Formula & Space group & Case & Theory & Remark & Result \\
\hline
Zn₇MgSeTe₇ & #25 & - & GGA-PBEsol & - & electron effective mass m* 0.10 mₑ \\
La2Rh2In & P4/mbm & (100) surface, 7.6 Å film & r²SCAN & - & electron work function 2.17 eV \\
MnCsCl₃ & #221 & neutral Va_Cl, 40-atom host supercell & GGA-PBEsol & - & average outward movement of the atoms coordinating the defect site 0.150 Å; largest displacement magnitude among host-lattice atoms 0.150 Å \\
CrCuSrAs₂ & #119 & (100) face, 8.0 Å slab & r²SCAN+rVV10 & - & electron work function 4.13 eV \\
Sc4N2Te3 & Pnma & Y substituting for Sc (9-fold site), 1 in 16 & GGA-PBEsol & - & substitutional energy -0.10 eV \\
cubic CdS & #216 & Te_Cd, on 1 of 16 sublattice sites & PET-OMAD-S (machine-learned potential) & - & substitutional energy 2.88 eV \\
LaTa2N4 & Cmcm & - & AM05 & - & density of states within about 0.4 eV of the Fermi energy 0.178 states/eV per atom \\
SiSn & #5 & Bi_Sn (site 3 of 5), on 1 of 15 sublattice sites & r²SCAN & doubtful & substitutional energy 0.91 eV \\
Pd₅Se₂ & #2 & - & r²SCAN & - & lattice constant a 5.540 Å; cell parameter along the b axis 6.073 Å; c-axis lattice parameter 7.497 Å \\
wolframite-type ScNbO4 & P2/c & (010) surface, 5.7 Å film & mBEEF & - & ionization energy 8.27 eV \\
Au₁₀VNb & #12 & - & MACE-MPA-0 (machine-learned potential) & not the ground state & VRH shear modulus G 28.21 GPa; Young's modulus (Voigt–Reuss–Hill average) 79.13 GPa; maximum zone-centre phonon frequency ω_max of the modelled cell 153.4 cm⁻¹; formation energy referenced to the Cmmm phases of NbAu₅ and VAu₅ 2.106 meV atom⁻¹; ν (Hill average) 0.403; longitudinal wave velocity of the polycrystalline aggregate 3.250 km/s \\
ScIrGa2 & P21/m & - & PET-OMAD-S (machine-learned potential) & - & ΔHf -0.74 eV per atom \\
RhPdSe₃ & #148 & - & HSE & - & density of states within about 0.2 eV of the Fermi energy 0.467 states/eV per atom \\
In₂B₂PAs₃ & #8 & (010) face, 3.7 Å slab & HSE & - & calculated VBM–CBM gap 1.88 eV \\
CaZnPH & P63mc & - & HSE & - & mean atomic volume 16.8 Å³/atom \\
YbNi2Ge2 & I4/mmm & (100) surface, 6.0 Å film & r²SCAN & doubtful & density of states within about 0.2 eV of the Fermi energy 1.346 states/eV per atom \\